First-principles data

compound & space group & system & functional & volume [Å³/atom] \\
\hline
cubic MoNiAl$_2$ & Fm-3m & +2% biaxial strain in the (001) plane & BEEF-vdW & 14.1 \\
monoclinic ordered Ga$_{0.5}$Al$_{0.5}$P & Cm & - & GGA-PBEsol & 20.3 \\